Compound	Symmetry	System	Functional	Remark	Result
C	Fd$\bar{3}$m	Cu$_{\mathrm{C}}$ defect, spin-polarized, total moment 3 μB at charge state 0 and 2 μB at charge state -1	HISS	-	mass-weighted displacement ΔQ between the charge states (0/-1) 0.85 amu^½ Å; largest displacement of an atom between the charge states (0/-1) 0.09 Å
bare Ru(0001)	-	tetrakis(dimethylamido)hafnium adsorbed on a full inhibitor layer of trichloro(propyl)silane (bound by Si(nPr)Cl3 → SiC3H7Cl* + 2 Cl*; 1.3 per nm²), less one molecule per cell,, 1.57 nm² cell	transition-state theory on optB88-vdW//r²SCAN+rVV10	not checked against measurements; the inhibitors move aside, over an unknown barrier; with estimated vibrations	Arrhenius activation energy of molecular desorption (250 °C) 3.36 eV; log10 of the rate constant of molecular desorption in s⁻¹ (150 °C) -16.5; log10 of the rate constant of molecular desorption in s⁻¹ (250 °C) -8.8; log10 of the rate constant of molecular desorption in s⁻¹ (350 °C) -3.6
a free-standing (101) film of 8 cation layers cut from non-polar orthorhombic (Pbcn) ZrO2	-	indexed on a 5.0 × 5.6 × 5.2 Å cell, with 3 H2O taken up on each face per 41 Å² cell	r²SCAN on r²SCAN+rVV10 geometries	not checked against measurements	energy of the crystal that it was cut from relative to the bulk monoclinic (P21/c) phase 125.9 meV per cation
InGaZnO$_4$ (amorphous)	-	In atom (with a share of the trapped electrons; neighbours O at 2.11, 2.27, 2.32, 2.40 and 2.44 Å; nearest metal Ga at 2.65 Å; 2.29 Å from the defect) at an O vacancy holding one H (charge -1; as H on metal; the missing O was bonded to 3 In and 1 Ga; nearest metals Ga at 2.0 Å, Ga at 2.2 Å, In at 2.3 Å, In at 2.3 Å and In at 2.9 Å)	DFT-r2SCAN	such values missed their lab check, which had only other elements; a learned potential made the glass; metals trap two of the electrons, and in HSE06 such forms are almost never as stable as charge +1; includes a lasting rearrangement of the glass	quadrupole coupling C_Q of ¹¹⁵In -360 MHz; field-gradient asymmetry η 0.15
breaking of the Y-O bond by H$_3$PO$_4$(aq) in yttrium silicate modeled as the cluster Y(OH)$_2$(H$_2$O)-OSi(OH)$_3$	-	3 additional explicit H₂O, etchant at 1 mol L⁻¹, path starting with binding of the new group at the metal center	LC-ωPBE-D3(BJ)/SMD//B3LYP-D4	this method missed its lab check; the change with temperature is unreliable; rough, as its top isn't a saddle; the metal has fewer neighbors than in many solids, so may react far more easily than its film; the metal may hold too few waters; ωB97M-V's barriers on metals are below measured ones; forms with a further bridge, which can be much lower, were left out	log10 of the Eyring rate per bond in s⁻¹ (80 °C, 1 mol/L of etchant) 6.2; log10 of the Eyring rate per bond in s⁻¹ (160 °C, 1 mol/L of etchant) 7.3
gaseous Cu(nacnac)(NH3)⁻	-	doublet, in loosely held pieces, anion of: ammine(N,N'-dimethyl-2,4-pentanediiminato)copper	ωB97X-D3(BJ)	the ion is at best metastable	zero-point energy 6.230 eV
amorphous phase of SiO$_2$	-	one N2 molecule, at the bottleneck of one simulation cell, within a ring of 7 Si and 7 O, centered 2.08 Å from the nearest atom of the unperturbed glass, shortest contact N···O 2.65 Å	r²SCAN+rVV10	not checked against measurements; a learned potential made the glass	barrier to permeation (highest point of the easiest path through the glass, relative to the free gas) 0.79 eV; barrier to diffusion (highest point of the easiest path through the glass, relative to the lowest site) 1.07 eV; zero-point correction to the barrier to permeation 0.05 eV
the gas-phase reaction SeHBr → Se + HBr	-	-	transition-state theory on ωB97M-V//PBE0-D3(BJ)	not checked against measurements; spin-contaminated; the products need a change of spin	log10 of the high-pressure rate constant in s⁻¹ (200 °C) -9.2; log10 of the high-pressure rate constant in s⁻¹ (300 °C) -5.2; log10 of the high-pressure rate constant in s⁻¹ (400 °C) -2.4
pair of neutral Mg and Ba atoms in vacuum	-	lowest electronic state found, unrestricted calculation	scalar-relativistic r²SCAN	-	expectation value of S² (0.5 Å apart) 2.03; expectation value of S² (0.6 Å apart) 2.01; expectation value of S² (0.7 Å apart) 2.23; expectation value of S² (0.8 Å apart) 6.01; expectation value of S² (0.9 Å apart) 6.00; expectation value of S² (1 Å apart) 6.00
cluster of 4 Zn atoms on the bare AlN(10$\bar{1}$0) surface	-	most stable 3D or vertical isomer	r²SCAN+rVV10	-	shortest Zn-Zn distance within the cluster 2.33 Å; shortest distance to a surface N atom 2.06 Å; net Bader charge on the cluster 0.08 e; net Hirshfeld spin moment on the cluster 0.0 μB; adhesion energy against the free cluster frozen in this shape (positive if bound) 2.94 eV
a-InGaZnO (In:Ga:Zn = 1:1:2)	-	O atom (bonded to 3 Zn at 1.88 to 1.91 Å), quenched sample no. 2, free of defects	DFT-r2SCAN	such values missed their lab check; a learned potential made the glass	quadrupole coupling C_Q of ¹⁷O 4.76 MHz; field-gradient asymmetry η 0.02
gas-phase ion-pair formation e⁻ + MoOCl(OMe) → MoOCl⁻ + OCH3⁺ (rearranged) + e⁻	-	-	ωB97M-V//ωB97X-D3(BJ)	not checked against measurements; a ground state's spin is unsure	thermochemical threshold energy at 0 K 9.71 eV
a-InGaZnO (In:Ga:Zn = 2:1:2)	-	O atom (neighbours Ga at 1.86 Å (which has 5 O), Ga at 1.91 Å (5 O), In at 2.15 Å (5 O)), defect-free quenched configuration #1, spectral broadening 1 eV, measured ZnO peak used as the energy calibration standard	r²SCAN with half a core hole	such values missed their lab check; a learned potential made the glass	onset of the O K-edge absorption (where the cross-section reaches 0.25 Mb) 532.04 eV; centroid of the O K-edge absorption (over 528 to 548 eV) 539.24 eV; peak energy of the O K-edge absorption (1st of 3 peaks) 534.8 eV; peak energy of the O K-edge absorption (2nd of 3 peaks) 538.1 eV; peak energy of the O K-edge absorption (3rd of 3 peaks) 541.9 eV
the gas-phase ligand exchange SiH(CH3)3 + SiH2Cl2 → SiHCl(CH3)2 + SiH2ClCH3	-	-	PBE0-D3(BJ)//ωB97X-D3(BJ)	not checked against measurements	activation enthalpy at 298 K (from separated reactants, singlet path) 209.5 kJ/mol
dissociative electron attachment to gas-phase Cu(NH$_2$) giving Cu⁻ + NH$_2$	-	-	ωB97M-V//ωB97X-D3(BJ)	not checked against measurements	thermochemical threshold energy at 0 K 1.48 eV
Hf$_6$PtAl$_2$	P$\bar{6}$2m	relaxed using the r2SCAN functional	HSE06 + Boltzmann transport with a constant mean free path	the same calculation in r2SCAN missed its lab check; so anisotropic that a polycrystal's value can lie far from the mean	apparent carrier density from the size of the mean Hall coefficient at 295 K 1.58 ×10²² cm⁻³; Hall mobility at 295 K per nm of mean free path 2.67 cm²/(V s)
GaN(0001), with OH on three in four of the top Ga atoms and H2O on the rest, after replacing 8.6 OH per nm² by F	-	1.05 nm² cell	HSE06//r²SCAN+rVV10	the polar slab has an unscreened field; the starting surface has a lower form	highest occupied level of the slab's upper half (relative to vacuum) -8.92 eV; lowest unoccupied level of the slab's upper half (relative to vacuum) -4.69 eV
electron-impact dissociative attachment of CoClBr gas forming CoCl and Br⁻	-	-	PBE0-D3(BJ)//ωB97X-D3(BJ)	not checked against measurements	thermochemical threshold energy at 0 K 0.44 eV
the aqueous cleavage of the Ti-O bond of TiF3-OTi(OH)3 (a cluster model of TiO2) by F⁻	-	3 further explicit waters, etchant at 1 mol/L, a path on which the metal first binds the new group	r²SCAN-D4/SMD//B3LYP-D4	this method missed its lab check; the change with temperature is unreliable; the metal has fewer neighbors than in many solids, so may react far more easily than its film; the metal may hold too few waters; ωB97M-V's barriers on metals are below measured ones; forms with a further bridge, which can be much lower, were left out	log10 of the Eyring rate per bond in s⁻¹ (80 °C, 1 mol/L of etchant) 6.2
tetragonal (P42/nmc) HfO2 with In on 18.8% of the cation sites and compensating vacancies on 4.69% of the O sites	-	stress-free, one quasi-random Hf26In6O61 cell	r²SCAN+rVV10	not checked against measurements; the tetragonal cell is distorted, and is tetragonal only on average	Hill bulk modulus 225 GPa; Hill shear modulus 89 GPa
w-Al$_{0.75}$Sc$_{0.25}$N:B with B at 8.33% of cation sites	-	(0001) epitaxial film, biaxial strain of -3%, alloy modelled by one Al$_{32}$Sc$_{12}$B$_4$N$_{48}$ SQS, spatially uniform P reversal passing through hexagonal BN-like layers	DFT-r2SCAN	-	spontaneous polarization (half the charge switched along c) 136.9 μC/cm²
perovskite LaScO3	-	(001) film at +2% biaxial strain, space group P21/m, pseudocubic axes a ≤ b	PBEsol on r²SCAN+rVV10 geometries	not checked against measurements	mean Born effective charge of La along a 3.94 e; mean Born effective charge of La along b 4.32 e; mean Born effective charge of La along c 4.27 e; mean Born effective charge of Sc along a 4.00 e; mean Born effective charge of Sc along b 3.99 e; mean Born effective charge of Sc along c 4.17 e
the gas-phase dissociation MoCp(CO) → Mo(CO) + Cp	-	-	r²SCAN-D4//ωB97X-D3(BJ)	not checked against measurements; a ground state's spin is unsure	bond dissociation energy at 0 K 3.84 eV
third transition state in the aqueous cleavage of the Ge-S bond of Ge(OH)3-SGeH3 (a cluster model of sulfur-passivated germanium) by HF with H3O⁺	-	3 further explicit waters, etchant at 1 mol/L, its parts already together, associative path; at this point: Ge-S breaks	ωB97M-V/SMD//B3LYP-D4	-	Ge-S Wiberg bond order (bond to the leaving group) 0.21; intrinsic atomic orbital charge on the central Ge 1.78 e; intrinsic atomic orbital charge on the leaving S -0.28 e